We ran HSE06 on the (1 1 0) face of Sc₂PdZn₆ (C2/m) (9.5 Å film) and found that its computed band gap is 0.0 eV.
We ran LDA on the (0 0 1) face of MoNiB₂ (Pnma) (4.5 Å film) (remark: doubtful: it includes the strain energy of another functional's geometry) and found that its surface energy per unit area is 2.7 J m⁻².
When In₄Ga₃As₄Sb₃ (R3m) is calculated with PET-OMat-S+D3(BJ) (machine-learned potential), the c44 is 21.05 GPa, the isotropic Poisson ratio (VRH) is 0.295 and the Vickers hardness (empirical model) is 3.590 GPa.
When the (11-20) face of Mg₂PtAl (P6₃/mmc) (10.9 Å film) is calculated with r2SCAN, the average nearest-neighbor distance is 2.628 Å, the height difference between the highest and lowest nuclei in the film is 8.954 Å and the separation of the closest pair of atoms is 2.382 Å.
When GaAl₃As₂PBi (Cm) is calculated with HSE06, the compression modulus is 68 GPa.
When a (100)-oriented film of SrAu₅Zn (about 11 Å thick, with Ag for the outermost Au) is calculated with PBEsol, the computed band gap is 0.0 eV.
When the (10-10) face of Au₂Cu (P-62m) (13.0 Å film) is calculated with HSE06, the near-Fermi-level density of states (DOS, window half-width ≈ 0.2 eV) is 0.224 states/eV per atom.
When the (1 0 0) face of Zn₃SSeTe (Imm2) (8.1 Å film) is calculated with HSEsol, the ionisation energy is 5.9 eV.
We ran PBEsol on CaH2PbO2Br2 (Cm) and found that its direction-averaged hole mass mh (harmonic mean) is 1.564 m_0, its G_Hill is 12.89 GPa, its aggregate Young's modulus Y (VRH) is 34.19 GPa, its isotropic Poisson ratio (VRH) is 0.326 and its polycrystalline longitudinal sound velocity is 3.110 km s⁻¹.
When YAu₆Al (C2/m) is calculated with HSE06, the computed band gap is 0.0 eV.
When Ag₂HgGeSe₂Te₂ (C2) is calculated with GW (G0W0@HSE06), the computed width of the largest electronic gap close to EF is 0.433 eV and the computed occupied-unoccupied gap is 0.433 eV.
We ran r2SCAN+rVV10 on a substitutional Ni impurity at the Pt site in PtN₂ (Pa-3) (1 in 16) and found that its ΔE_sub is 0.0 eV.
We ran optPBE-vdW on the (1 0 0) face of CsNaSb (I4/mmm) (10.9 Å film) (remark: doubtful: it includes the strain energy of another functional's geometry) and found that its surface energy per unit area is 0.3 J m⁻².
When a substitutional Sr impurity at the La site in LaCo₄B₄ (P4₂/n) (1 in 4) is calculated with PET-MAD-S 1.6 (machine-learned potential), the ΔE_sub is 1.1 eV.
We ran HSE06 on a neutral vacant O site in Zr₂O (P-3m1) (27-atom cell) and found that its near-Fermi-level density of states (DOS, window half-width ≈ 0.4 eV) is 0.301 states/eV per atom.
We ran r2SCAN on a substitutional Al impurity at the Ni site (4-fold site) in Ni₂Mo₃O₈ (P6₃mc) (1 in 4) (remark: doubtful: the moment doesn't fit the electron count, so bands are partly filled on this k-mesh) and found that its net spin magnetisation per cell is 6.579 μ_B and its maximum site-projected spin moment is 1.667 μ_B.
We ran OFR2 on the (1 0 0) face of Ag₅Cu₃ (I4mm) (9.9 Å film) and found that its near-Fermi-level density of states (DOS, window half-width ≈ 0.2 eV) is 0.297 states/eV per atom.
We ran HSE06 on the (0001) face of Ti₃Mo₂ (R-3m) (18.3 Å film) and found that its electron work function is 3.6 eV.
When Ru2PtNiAl4 (P4/mmm) is calculated with HSE12, the computed band gap is 0.0 eV.
We ran HSE06 on the (11-20) face of BaCu₂Se₂ (P-3m1) (8.3 Å film) and found that its electron affinity is 2.1 eV.
When a two-dimensional (2D) nanosheet of HfTiSe₃Te (Pm) (1 layer) is calculated with HSE06+D3(BJ) (remark: doubtful: it includes the strain energy of another functional's geometry), the ΔHf is -1.1 eV per atom.
When a sheet of LiCrBr4 (P2/m) (1 layer) is calculated with LDA+U, the electron effective mass m* is 1.02 m_0.
We ran r2SCAN on the (0 0 1) face of CuTa₂O₆ (P-1) (11.9 Å film) (remark: not the ground state) and found that its ionisation energy is 5.4 eV.
We ran MS-PBEl on the (1 1 0) face of TiPdZnAl (F-43m) (4.4 Å film) and found that its electron work function is 4.3 eV.